Computed values

We ran HSE06 on hexagonal NiY6Ge2 (P-62m, no. 189) (biaxial ε_∥ = -2%, (10-10) plane) and found that its calculated band gap is 0.00 eV.
We ran HSE06 on alpha-PbO and found that its calculated band gap is 1.91 eV. In the lab, PbO (P4/nmm) shows a band gap of 1.92 eV (α-PbO litharge, tetragonal).